| Compound | Symmetry | Case | Functional | Formation energy of interstitial H⁺ at the valence band maximum (HSE06, relative to H2 gas) [eV] |
|---|---|---|---|---|
| Hg3Cd7F20 | C2/m | interstitial H | the study of a defect in HSE06 (with r2SCAN+rVV10's lattice and size correction) | -2.46 |